DFT results

corundum (Al2O3), N_O–Va_O center, charge 0, spin 1/2, about C1 symmetry, nucleus: Al with 5 O at 1.84 to 1.94 Å, 3.39 Å from the atom with the most spin by r2SCAN on HSE06 geometries => ²⁷Al quadrupolar coupling constant 6.57 MHz, site spin magnetisation (Voronoi-cell integration) 0.226 electrons
wurtzite AlN (P63mc), vacancy of Al next to interstitial H, charge 0, spin 1, about Cs symmetry, nucleus: Al with 4 N at 1.87 to 1.89 Å, 1.89 Å from the atom with the most spin, mean of 2 alike by DD-PBE0 on HSE06 geometries => ²⁷Al quadrupolar coupling constant 3.74 MHz, site spin magnetisation (Voronoi-cell integration) 0.004 electrons